Relaxed structures from a DFT study of a free-standing 1.18 nm diameter [110] nanowire of OsSi (Pm-3m); 36 atoms per repeat

They can include metastable forms, forms that only their symmetry keeps from distorting, and reference structures, such as a clean host or a free molecule. Many lattices were held, and may come from another functional.

A wire (18 Os and 18 Si atoms), relaxed in PBEsol:
36
Lattice="4.1573 0 0 0 22.1 0 0 -11.05 19.1392" pbc="T F F"
Si 2.076 5.523 4.427
Si 4.154 3.224 4.668
Si 4.154 7.831 4.669
Os 2.076 3.483 5.813
Os 2.076 7.566 5.81
Os 4.154 5.525 5.889
Os 4.154 1.461 6.211
Os 4.154 9.589 6.216
Si 2.075 5.524 7.237
Si 2.076 1.306 7.432
Si 4.154 3.454 7.405
Si 4.154 7.595 7.405
Si 2.076 9.743 7.436
Os 2.076 3.506 8.72
Os 2.076 7.54 8.714
Os 4.154 5.521 8.841
Os 4.155 1.495 8.994
Os 4.154 9.552 8.999
Si 2.076 5.524 10.182
Si 2.076 1.261 10.344
Si 4.154 3.453 10.309
Si 4.154 7.594 10.312
Si 2.076 9.802 10.343
Os 2.076 3.509 11.597
Os 2.076 7.541 11.587
Os 4.154 5.532 11.703
Os 4.154 1.52 11.834
Os 4.154 9.511 11.841
Si 2.076 5.564 13.024
Si 4.154 3.379 13.248
Si 2.075 9.455 13.218
Si 2.076 1.627 13.274
Si 4.154 7.62 13.3
Os 2.076 3.794 14.511
Os 4.154 5.417 14.488
Os 2.075 7.356 14.502

A wire (18 Os and 18 Si atoms), relaxed in PBEsol:
36
Lattice="4.1573 0 0 0 22.1 0 0 -11.05 19.1392" pbc="T F F"
Si 2.079 5.525 4.423
Si 0 3.221 4.669
Si 0 7.829 4.669
Os 2.079 3.483 5.81
Os 2.079 7.567 5.81
Os 0 5.525 5.888
Os 0 1.46 6.215
Os 0 9.59 6.215
Si 2.079 5.525 7.235
Si 2.079 1.305 7.434
Si 0 3.455 7.405
Si 0 7.595 7.405
Si 2.079 9.745 7.434
Os 2.079 3.507 8.715
Os 2.079 7.543 8.715
Os 0 5.525 8.837
Os 0 1.496 8.998
Os 0 9.554 8.998
Si 2.079 5.525 10.179
Si 2.079 1.257 10.347
Si 0 3.455 10.31
Si 0 7.595 10.31
Si 2.079 9.793 10.347
Os 2.079 3.511 11.591
Os 2.079 7.539 11.591
Os 0 5.525 11.695
Os 0 1.534 11.842
Os 0 9.516 11.842
Si 2.079 5.525 13.02
Si 2.079 1.618 13.253
Si 0 3.408 13.278
Si 0 7.642 13.278
Si 2.079 9.432 13.253
Os 2.079 3.748 14.508
Os 0 5.525 14.477
Os 2.079 7.301 14.508

A wire (18 Os and 18 Si atoms, net moment 0.4 μB), relaxed in r2SCAN:
36
Lattice="4.1573 0 0 0 22.1 0 0 -11.05 19.1392" pbc="T F F"
Si 2.079 5.529 4.444
Si 0 3.185 4.678
Si 0 7.862 4.681
Os 2.079 3.472 5.794
Os 0 5.525 5.849
Os 2.079 7.579 5.797
Os 0 1.434 6.224
Os 0 9.615 6.224
Si 2.079 5.525 7.219
Si 2.079 1.296 7.449
Si 0 3.443 7.396
Si 0 7.605 7.396
Si 2.079 9.758 7.448
Os 2.079 3.506 8.7
Os 2.079 7.544 8.7
Os 0 5.525 8.813
Os 0 1.489 9.01
Os 0 9.56 9.007
Si 2.079 5.525 10.174
Si 0 3.455 10.305
Si 0 7.596 10.305
Si 2.079 1.268 10.353
Si 2.079 9.78 10.352
Os 2.079 3.511 11.589
Os 2.079 7.54 11.589
Os 0 5.525 11.682
Os 0 1.53 11.861
Os 0 9.52 11.862
Si 2.079 5.525 13.046
Si 2.079 1.627 13.262
Si 0 3.435 13.256
Si 0 7.614 13.256
Si 2.079 9.423 13.262
Os 2.079 3.726 14.519
Os 0 5.525 14.483
Os 2.079 7.324 14.52
